crystal & space group & functional & remark & mixing energy relative to CdSr$_4$O$_5$ and CdCa$_4$O$_5$ in the C2/m structure [meV atom⁻¹] \\
\hline
CdSrCa3O5 & Cm & HSE06 & doubtful: it includes the strain energy of another functional's geometry & 14.56 \\